Calculated properties

Y$_3$AsS$_2$ (space group P$\bar{3}$m1), (11$\bar{2}$0)-oriented surface, 5.9 Å film | GGA-PBEsol | density of states within about 0.2 eV of the Fermi level: 0.329 states/eV per atom
Ni$_2$IrSc$_4$ (space group R$\bar{3}$m), (0001)-oriented surface, 14.4 Å film | GGA-PBEsol | density of states within about 0.2 eV of the Fermi level: 0.545 states/eV per atom
RhCo4Ga5 (space group P4/mmm), (110) surface, 4.1 Å film | PBEsol+SOC | density of states within about 0.2 eV of the Fermi level: 1.389 states/eV per atom | largest spin moment on one atom: 0.845 μB | largest orbital moment on one atom, in size: 0.050 μB
Ta3Ge2 (space group P4/mbm), (100) surface, 6.8 Å film | HSE | density of states within about 0.2 eV of the Fermi level: 0.676 states/eV per atom
SrPt2Si (space group P6222), (11-20) surface, 4.1 Å film | r²SCAN | density of states within about 0.2 eV of the Fermi level: 0.335 states/eV per atom
GaMg (space group Cmcm), (010)-oriented surface, 9.8 Å film | GGA-PBEsol (remark: doubtful) | density of states within about 0.2 eV of the Fermi level: 0.403 states/eV per atom
Co2PtNiCu4 (space group P3m1), (11-20) surface, 3.8 Å film | optB88-vdW | density of states within about 0.2 eV of the Fermi level: 1.046 states/eV per atom | spin polarisation near the Fermi level: -54.72 % | largest spin moment on one atom: 1.947 μB
bcc Ta, (001)-oriented surface, 14.8 Å film | HSEsol | density of states within about 0.2 eV of the Fermi level: 0.796 states/eV per atom
Al$_2$Ga$_3$Y (space group P$\bar{3}$m1), (10$\bar{1}$0)-oriented surface, 11.7 Å film | HSE12 | density of states within about 0.2 eV of the Fermi level: 0.301 states/eV per atom
GaIrY (space group Pnma), (001)-oriented surface, 7.7 Å film | HSE03 | density of states within about 0.2 eV of the Fermi level: 0.731 states/eV per atom
Al$_3$Ir (space group P6$_3$/mmc), (0001)-oriented surface, 7.7 Å film | GGA-PBEsol | density of states within about 0.2 eV of the Fermi level: 0.657 states/eV per atom
MoW$_2$Nb$_2$Ta (space group Cmmm), (010)-oriented surface, 11.4 Å film | HSE | density of states within about 0.2 eV of the Fermi level: 0.638 states/eV per atom